{"compound": "Pb3ZrTi2O9", "space_group": "Cm", "method": "hybrid DFT (HSE06)", "calculated E_gap [eV]": 3.38}
{"compound": "Cu3PS4 (copper thiophosphate)", "space_group": "P-43m", "method": "DFT (r2SCAN)", "interband contribution to ε_2 at 0.5 eV": 0.01, "interband contribution to ε_2 at 0.75 eV": 0.14, "interband contribution to ε_2 at 1 eV": 0.45, "interband contribution to ε_2 at 1.25 eV": 1.6, "interband contribution to ε_2 at 1.5 eV": 6.9, "interband contribution to ε_2 at 2 eV": 2.4}
{"compound": "BaOs4Sb12", "space_group": "Im-3", "method": "DFT (r2SCAN)", "450 nm reflectance [%]": 50, "550 nm reflectance [%]": 50, "633 nm reflectance [%]": 47, "650 nm reflectance [%]": 46}
{"compound": "C5H5F5O2Zn", "space_group": "P-1", "method": "hybrid DFT (HSE06)", "calculated smallest direct gap [eV]": 4.41, "calculated E_g (with SOC) [eV]": 4.41}
{"compound": "SrLaTi2O6", "space_group": "I-42m", "method": "hybrid DFT (HSE06)", "calculated E_gap [eV]": 0.00}
{"compound": "Sc3CrS6", "space_group": "R-3", "method": "DFT (r2SCAN)", "formation energy [eV/atom]": -1.86}
{"compound": "Ir2ZnAl", "space_group": "P4/mmm", "method": "DFT (r2SCAN)", "calculated E_g (with SOC) [eV]": 0.00}
{"compound": "LiBa3SbO6", "space_group": "R-3c", "method": "r2SCAN shifted to the HSE06 gap", "optical absorption edge at 1 μm⁻¹ (direct transitions only) [eV]": 5.31, "calculated E_onset − E_g [eV]": 0.42, "optical absorption edge at 10 μm⁻¹ (direct transitions only) [eV]": 5.75, "absorption coefficient at 589 nm from direct transitions [per μm]": 0.00, "ideal solar cell efficiency η (thickness L = 0.5 μm, direct absorption) [%]": 0.0}